First-principles data

| Formula | Symmetry | Case | Functional | Remark | Result |
|---|---|---|---|---|---|
| the reaction MoO2Br2* + B* → MoO2Br* + BBr* on Mo(110) precovered with 23.2 B per nm² | - | 1.12 nm² cell | RPBE//rev-vdW-DF2 | only an estimate, as no saddle converged; it binds differently on the clean surface | ΔΔE_TS (covered − clean, each vs. gas phase) 2.26 eV |
| (2×1)-reconstructed Si(100) surface with each dimer atom capped by one F | - | C atom (in C5H13AlO; bonded to H, O and 2 C) of reacted AlMe2(OiPr) (turned into C5H13AlFO (with F from the slab, on Si)), surface coverage 0.85 nm⁻² | r²SCAN+rVV10 | other products may be lower | d(C–H) 1.09 Å; d(C–O) 1.49 Å; length of the C–C bond 1.51 Å; perpendicular height above the outermost heavy atom of the adsorbate-free substrate 1.5 Å |
| gaseous In(NEtMe)2 | - | name: bis(ethylmethylamido)indium | ωB97M-V//ωB97X-D3(BJ) | spin-contaminated; the ion is at best metastable | energy of the optimised cation relative to the vertically ionised molecule -0.95 eV |
| the aqueous cleavage of the Si-Ge bond of SiH(OH)2-GeH3 (a cluster model of SiGe) by HF2⁻ | - | 3 further explicit waters, etchant at 1 mol/L, associative path | ωB97M-V/C-PCM//B3LYP-D4 | this method missed its lab check; ωB97M-V's barriers for Ge and SiGe are far above those from measured etch rates | ΔG‡ at 25 °C (maximum rise in G from the reactants or any prior minimum) 52.2 kJ mol⁻¹; base-10 logarithm of the per-bond Eyring rate in s⁻¹ at 25 °C and an etchant concentration of 1 mol L⁻¹ 3.6 |
| bare, unpassivated NiSi(010) (space group No. 62, Pnma setting, b shortest) | - | Cl atom (in BCl2; bonded to B) of reacted BCl3 (split into BCl2 (on Ni and Si) and Cl (on Si)), surface coverage 0.89 nm⁻² | r²SCAN ΔSCF on r²SCAN+rVV10 geometries | its lab check passed, but had no case like this; the thin slab distorts; the surface is metastable, as it has a lower form; other products may be lower | Cl 2p3/2 XPS peak position on a Fermi-referenced binding-energy scale calibrated with one measured line 198.46 eV |
| single Cs atom on free-standing graphene with a divacancy whose rim is decorated with one H on each of its 4 atoms | - | - | r²SCAN+rVV10 | not checked against measurements | trans-sheet penetration energy barrier measured from the as-landed position 8.27 eV |
| gaseous BF2(OH2)⁺ | - | singlet, cation of: aquadifluoroboron | ωB97X-D3(BJ) | - | vibrational zero-point energy 0.984 eV; harmonic wavenumber of the lowest-frequency vibration 335 cm⁻¹; harmonic wavenumber of the highest-frequency mode 3738 cm⁻¹ |
| silylated alpha-cristobalite SiO2 (101) surface, 2.4 O-SiMe3 and 2.4 OH per square nanometer | - | etch step (*O)Si(CH3)3 + HF(g) + HF(g) → *OH + HF(g) + SiF(CH3)3(g) (HF breaking the last Si-O back bond, with a second HF as the proton's relay), A = 1.63 nm² per surface cell | rev-vdW-DF2//r²SCAN+rVV10 | not checked against measurements | pre-reaction coadsorption energy of both molecules, negative when bound -1.26 eV; overall reaction energy, separated reactants to separated products -0.54 eV; E(adsorbed products) − E(separated reactants) -1.29 eV; total desorption energy of both volatile products 0.75 eV |
| O-vacancy defect in a-In-Ga-Zn-O of metal composition In:Ga:Zn = 3:2:1 (atomic) | - | average of 3 sites, O surrounded by 2 In + 1 Ga | HSE06 | a learned potential made the glass; not checked against measurements | Em,min for one vacancy hop, q = +2 0.72 eV |
| single Rh adatom at an A-type step on Rh(111) with Ni in every other edge site | - | - | PBEsol | the same calculation in r2SCAN+rVV10 missed its lab check on barriers; the added element's arrangement is assumed | terrace hopping barrier, upper terrace 0.183 eV; activation energy for adatom hopping along the foot of the step 0.894 eV; E_hop for descent over the step (from the upper edge) 0.718 eV; Ehrlich-Schwoebel (ES) barrier, hopping mechanism, as descent saddle minus terrace saddle 0.574 eV; exchange barrier for interlayer transport down the step, measured from the upper-edge site 0.238 eV; ES barrier for descent by exchange, E_saddle(step) − E_saddle(terrace) 0.093 eV |
| amorphous Ga-Zn oxide (Ga:Zn = 1:5) | - | Zn atom (neighbours O at 1.85, 1.96, 2.09 and 2.13 Å; nearest metal Zn at 2.80 Å; 5.38 Å from the defect) at an O vacancy (charge +1; the missing O was bonded to 4 Zn; nearest metals Zn at 1.8 Å, Zn at 1.9 Å, Zn at 2.0 Å, Zn at 2.4 Å and Zn at 3.1 Å) | HSE06 on r²SCAN geometries | not checked against measurements; a learned potential made the glass; the isotropic part lacks core polarization; this form is never the stable one in HSE06 | ⁶⁷Zn Fermi contact coupling constant 10.7 MHz; smallest-magnitude principal component of the zinc-67 hyperfine interaction 10.0 MHz; intermediate-magnitude principal component of the zinc-67 hyperfine interaction 10.1 MHz; principal value of A(⁶⁷Zn) with the largest magnitude 11.9 MHz |
| gaseous Au(OH) | - | name: hydroxogold | ωB97X-D3(BJ) | - | vibrational zero-point energy 0.333 eV |
| InGaZnO4 quenched into the amorphous state at 270 K ps⁻¹ | - | O atom (bonded to 3 In and 1 Ga; 3.09 Å from the defect) at interstitial H (charge -1; as a hydroxyl; nearest metals In at 2.5 Å, In at 2.5 Å, In at 2.8 Å, Zn at 2.8 Å and In at 3.0 Å) | LAK on r²SCAN geometries | such values missed their lab check; a learned potential made the glass; metals trap two of the electrons, and in HSE06 such forms are almost never as stable as charge +1 | ¹⁷O quadrupolar coupling constant C_Q -3.03 MHz |
| monoclinic HfO2 | P21/c | N on O's site next to Si on Hf's site, charge +2, spin 1/2, on the O site with 3 Hf at a mean 2.08 Å, about C1 symmetry, nucleus: Hf with 6 O at 2.04 to 2.24 Å and 1 N at 2.22 Å, 2.22 Å from the atom with the most spin | r²SCAN on HSE06 geometries | the isotropic part lacks core polarization | isotropic component of the ¹⁷⁷Hf hyperfine tensor -11.8 MHz; b(¹⁷⁷Hf) in A∥ = a + 2b -0.68 MHz |
| CH3C(CH)NC* dissociation to CH3C(C)NC* + H* at the (111) surface of nickel | - | - | RPBE//rev-vdW-DF2 | - | activation energy (Ea) relative to the adsorbed reactant state 0.41 eV |
| the first intermediate in the aqueous cleavage of the Si-O bond of SiF3-OB(OH)2 (a cluster model of borosilicate glass) by HF2⁻ | - | 3 further explicit waters, etchant at 1 mol/L, associative path; at this point: adduct | ωB97M-V/SMD//B3LYP-D4 | - | Wiberg bond index (WBI) for the Si-O bond to the departing group 0.66; IAO-derived charge of the silicon center 2.06 e; leaving-oxygen IAO charge -0.88 e |
| asymmetric 26.5° grain boundary (7 -12 4)/(-13 -6 2) (Σ19) in fcc Cu | - | - | r2SCAN | may depend on the cell's size | r_max of the interstitial voids (to the nearest nucleus) 1.98 Å |
| gaseous i-C3F7CN⁺ | - | doublet, much stretched, cation of: heptafluoroisobutyronitrile | ωB97X-D3(BJ) | DFT may falsely share the charge between the ion's pieces | vibrational zero-point energy 1.257 eV |
| Ni(tmeda)Cl2 + AlH3 → Ni(tmeda)Cl + AlH3Cl with each species adsorbed on Al/Ni-terminated NiAl(110) | - | tmeda: tetramethylethylenediamine | rev-vdW-DF2 | this method missed its lab check; the saddle has no imaginary mode on a rigid slab; further bonds break past the saddle | activation energy relative to the separately adsorbed reactants 0.03 eV |
| gaseous SiClI⁻ | - | doublet, anion of: chloroiodosilylene | ωB97X-D3(BJ) | - | mode 1 harmonic frequency (3 modes sorted low to high) 115 cm⁻¹; mode 2 harmonic frequency (3 modes sorted low to high) 285 cm⁻¹; mode 3 harmonic frequency (3 modes sorted low to high) 409 cm⁻¹ |
| gas-phase reaction Al(CH3CH(CH3)O)(CH3)2 + cyclo[OSiH2OSiH2] → Al(OSiH2OSiH2OCH(CH3)2)(CH3)2 | - | second reactant: a molecular model of a siloxane ring of two Si; surface modeled: silica | r²SCAN-D4//ωB97X-D3(BJ) | not checked against measurements; the new group bends back onto the metal, which a surface may not allow; the bond is only partly broken in the product | enthalpy of reaction at 298 K -222.5 kJ mol⁻¹ |
| bare W(110) | - | ZrCl4 adsorbed on a full inhibitor layer of aniline (bound by aniline → C6H6N* + ½ H2; 2.0 per nm²), 1.48 nm² cell | optB88-vdW//r²SCAN+rVV10 | not checked against measurements; the reference layer relaxed to a lower form | adsorption energy for molecular (undissociated) adsorption, negative if favorable -2.09 eV |
| amorphous 1:3:6 indium-gallium-zinc oxide | - | Zn atom (neighbours O at 1.88, 1.93 and 2.00 Å; nearest metal Zn at 2.63 Å; 1.56 Å from the defect) at an O vacancy holding one H (charge 0; as H on metal; the missing O was bonded to 1 Ga and 3 Zn; nearest metals Zn at 1.6 Å, Zn at 1.7 Å, Zn at 1.8 Å, Zn at 3.5 Å and Zn at 3.5 Å) | r2SCAN | not checked against measurements; a learned potential made the glass; the isotropic part lacks core polarization; this form is never the stable one in HSE06 | ⁶⁷Zn Fermi contact coupling constant 52.4 MHz; smallest-magnitude principal component of the zinc-67 hyperfine interaction 39.4 MHz; intermediate-magnitude principal component of the zinc-67 hyperfine interaction 48.9 MHz; principal value of A(⁶⁷Zn) with the largest magnitude 68.9 MHz |
| scandium aluminum nitride ScAl7N8 | Cm | Cr_Al defect, chemically ordered alloy, 2a site, 4 N neighbors, mean bond length 1.91 Å | DD-RSH-CAM | less sure for a partly filled d or f shell; this method missed its lab check | (+1/0) charge transition level above the VBM 2.35 eV; (+1/0) charge transition level below the CBM 3.66 eV; (0/−1) charge transition level above the VBM 3.76 eV; (0/−1) charge transition level below the CBM 2.26 eV; (−1/−2) charge transition level above the VBM 5.53 eV; (−1/−2) charge transition level below the CBM 0.49 eV |
| alpha-Al2O3 | - | Cr_Al defect, M_tot = 3 μ_B at q = 0, M_tot = 4 μ_B at q = -1 | DD-r²SCAN | - | (0/−1) charge transition level above the VBM 6.85 eV; (0/−1) charge transition level below the CBM 3.30 eV |
| B2H6 adsorbed on fluorinated β-Ga2O3(010) with 2.9 terminal and 8.7 bridging F per nm² | - | non-dissociative adsorption, θ = 0.73 nm⁻² | HSE06-D3//r²SCAN+rVV10 | not checked against measurements; the surface is metastable, as it has a lower form | E_slab+ads − E_slab − E_ads,free -0.59 eV |
| Si dangling bond (backed by one Ge, one O and one Si) with added CH3 near the interface of HfO2/SiO2 on Si0.75Ge0.25(001) strained to Si | - | distance into Si0.75Ge0.25 from interface 1: 0.6 Å (upper (001) face of Si0.75Ge0.25, SiO2 overlayer) | HISS | one site in one model; shallow levels aren't counted; a lower structure may be missing | defect charge q stable over the whole Si0.75Ge0.25 bandgap 0.00 e |
| 4H-SiC | - | Sc_Si defect, substitutional 2a site bonded to 4 C, mean bond length at the site 1.88 Å, atoms exchanged with the pure elemental phases | rev-vdW-DF2 with HSE06 band edges | not checked against measurements | defect formation energy E^f for a mid-gap Fermi level 1.91 eV; thermodynamically stable charge state at EF = E_VBM + Eg/2 -1 e |
| wurtzite Al0.67Sc0.33N with In on 4.17% of the cation sites | - | stress-free, one quasi-random Al30Sc16In2N48 cell, single domain | r2SCAN | not checked against measurements | piezoelectric tensor component e33 2.37 C m⁻²; piezoelectric tensor component e31 -0.70 C m⁻²; piezoelectric tensor component e15 -0.24 C m⁻²; effective piezoelectric stress coefficient e31,f of a clamped film -2.17 C m⁻² |
| a free-standing (100) film of 3 cation layers cut from rutile (P42/mnm) TiO2 | - | bare | r²SCAN+rVV10 | not checked against measurements; these methods wrongly put other TiO2 phases below rutile | total energy minus that of the bulk rutile (P42/mnm) phase 709.8 meV per cation |
| (0001)-oriented β-Si3N4 with 6.0 NH2 and 6.0 NH surface species per nm² | - | loss peak (mostly the bend of NH bonded to two Si) in the infrared difference spectrum (after less before, reacting groups only, field normal to the surface, 20 cm-1 line width) of the step N-H* + Hf(OMe)4 → N-Hf(OMe)3* + MeOH, A_cell = 1.5 nm² | r²SCAN+rVV10 | not checked against measurements; the product may have lower forms | magnitude of the negative IR difference peak per cell, as the intensity of one line of equal height 31 km/mol |
| isolated neutral Li–Se atom pair | - | lowest electronic state found, head-on collision, vs. center-of-mass energy | scalar-relativistic LDA | not checked against measurements | turning-point distance for a collision energy of 1000 eV 0.2791 Å; turning-point distance for a collision energy of 3000 eV 0.1655 Å |